| formula | symmetry | system | method | result |
|---|---|---|---|---|
| TiGdO3Cl | C2/m | 155Gd nuclear gamma resonance (NGR) spectrum | r²SCAN | Gd isomer shift relative to the SmPd3 source 0.54 mm/s; Mössbauer quadrupole coupling of gadolinium -8.85 mm/s; gadolinium electric field gradient (V_zz) -20.1 ×10²¹ V/m²; asymmetry parameter of the electric field gradient at Gd 0.51 |
| Fe4MoHf | F-43m | - | r²SCAN | saturation magnetization 1.37 T; spin polarisation P(E_F) 38 % |
| Pd2YbAs2 | I4/mmm | - | r²SCAN | perceptual lightness L* 75; color coordinate a* 1; CIE 1976 b* coordinate 5; C* (CIELAB color) 5 |
| Zr2ScYN4 | Imma | - | r²SCAN | average Bader charge of Y 1.83 e; average Bader charge of Sc 1.78 e; average Bader charge of Zr 2.10 e; average Bader charge of N -1.95 e |
| Sc(SeO3)Br | Pnma | - | r²SCAN | formation energy from the elements -2.00 eV/atom |
| Pd2Ca5Ge | I4/mcm | - | r²SCAN | d ln M/d ln V -1.98; K 40.9 GPa |
| C12H8I4N2O2Ru | P-1 | - | r²SCAN+rVV10 | per-atom electron population of the occupied C(2p) states 2.5; carbon 2p band centre (filled states only, valence band top at zero) -5.73 eV; per-atom electron population of the occupied O(2p) states 4.4; oxygen 2p band centre (filled states only, valence band top at zero) -6.77 eV; per-atom electron population of the occupied I(5p) states 5.2; iodine 5p band centre (filled states only, valence band top at zero) -1.64 eV |
| Pd4Hf2ScGe4 | Immm | - | r²SCAN | ε_2^inter(0.5 eV) 37; ε_2^inter(0.75 eV) 22; ε_2^inter(1 eV) 19; ε_2^inter(1.25 eV) 21; ε_2^inter(1.5 eV) 22; ε_2^inter(2 eV) 20 |